With DFT (PBEsol), we obtain for monoclinic AgCuSn (Cc) a density of states within about 0.2 eV of the Fermi level of 0.281 states/eV per atom, a Drude plasma energy (mean over directions) of 6.266 eV and a resistivity times mean free path, ρλ (mean over directions) of 12.49 10⁻¹⁶ Ω m².

Calculations on tetragonal Ca2ZnGa3Al4 (P-4m2) with hybrid DFT (HSE06) yield a density of states within about 0.2 eV of the Fermi level of 0.149 states/eV per atom.

With HSE12, we obtain for tetragonal ZrRhCuSi2 (I-4m2) a density of states within about 0.2 eV of the Fermi level of 0.295 states/eV per atom.

Calculations on Ca2Co3Au (R-3m) (+2% biaxial strain in the (10-10) plane) with TM yield a density of states within about 0.2 eV of the Fermi level of 0.680 states/eV per atom, a spin polarisation near the Fermi level of -55.25 % and a largest spin moment on one atom of 1.521 μB.

Calculations on trigonal Hf2TaSe4Te2 (P3m1) with HSE06+D3(BJ) yield a density of states within about 0.2 eV of the Fermi level of 0.297 states/eV per atom.

Calculations on GeSe2 (R-3m) with DFT-LDA yield a density of states within about 0.2 eV of the Fermi level of 0.563 states/eV per atom and a mean Fermi velocity of 4.220 10⁵ m/s.

Calculations on tetragonal Ga3In2Bi5 (I-4m2) ((100) biaxial strain, ε = +1.6%) with HSE12 yield a density of states within about 0.2 eV of the Fermi level of 0.031 states/eV per atom, an energy relative to the unstrained cell of 4.583 meV/atom and a mean in-plane stress, positive in tension of 1.282 GPa.

With TPSS, we obtain for orthorhombic Sr2Pd2Ag (Immm) (+2.25% shear deformation between [010] and [100]) a density of states within about 0.2 eV of the Fermi level of 0.337 states/eV per atom.

Calculations on orthorhombic TaNb2V2Mo (Cmmm) with hybrid DFT (HSE06) yield a density of states within about 0.2 eV of the Fermi level of 0.920 states/eV per atom.

Calculations on orthorhombic Mg2Ir2Al (Immm) with DFT-LDA yield a density of states within about 0.2 eV of the Fermi level of 0.402 states/eV per atom.

With LAK, we obtain for cubic Cu3SbS4 (P-43m) a density of states within about 0.2 eV of the Fermi level of 0.209 states/eV per atom.

With DFT-LDA, we obtain for MoAs2 (C2/m) (+3% uniaxial strain along [001]) a density of states within about 0.2 eV of the Fermi level of 0.338 states/eV per atom.

With DFT (r2SCAN), we obtain for hexagonal TaB2 (+2.4% (10-10) biaxial strain, out-of-plane dimension fixed) a density of states within about 0.2 eV of the Fermi level of 0.359 states/eV per atom, a mean Fermi velocity of 8.428 10⁵ m/s, an energy relative to the unstrained cell of 23.40 meV/atom and a mean in-plane stress, positive in tension of 16.21 GPa.

Calculations on monoclinic In3GaAs2Sb2 (C2/m) with DFT-LDA yield a density of states within about 0.2 eV of the Fermi level of 0.532 states/eV per atom.

Calculations on TaTiC2 (Pmmn) with DFT-LDA yield a density of states within about 0.2 eV of the Fermi level of 0.301 states/eV per atom.

With r²SCAN+rVV10, we obtain for rhombohedral TaS2 (R-3m) a density of states within about 0.2 eV of the Fermi level of 0.511 states/eV per atom and a mean Fermi velocity of 5.223 10⁵ m/s.

Calculations on tetragonal Mg4IrCu (I422) (under an applied pressure of 7.5 GPa) with HISS yield a density of states within about 0.2 eV of the Fermi level of 0.119 states/eV per atom.

Calculations on tetragonal W2TaAl (P42/mmc) with hybrid DFT (HSE06) (remark: doubtful) yield a density of states within about 0.2 eV of the Fermi level of 0.286 states/eV per atom.

Calculations on hexagonal TaIrGe (P-6m2) with HISS+SOC yield a density of states within about 0.2 eV of the Fermi level of 0.157 states/eV per atom.

With DFT (PBEsol), we obtain for monoclinic Zn4S2SeTe (C2/m) a density of states within about 0.2 eV of the Fermi level of 0.183 states/eV per atom.

Calculations on tetragonal Mn2InSn (P4/mmm) with DFT (PBEsol) (remark: not the ground state) yield a density of states within about 0.2 eV of the Fermi level of 0.698 states/eV per atom, a mean Fermi velocity of 3.378 10⁵ m/s, a spin polarisation near the Fermi level of -10.27 % and a largest spin moment on one atom of 3.035 μB.

With MS-B86bl, we obtain for SrAgIn2Ge (I4mm) a density of states within about 0.2 eV of the Fermi level of 0.248 states/eV per atom.

With MS-B86bl, we obtain for YHf2Al6 (P6/mmm) a density of states within about 0.2 eV of the Fermi level of 0.341 states/eV per atom.

Calculations on tetragonal MoSi (P4/nmm) with r²SCAN-L yield a density of states within about 0.2 eV of the Fermi level of 0.367 states/eV per atom.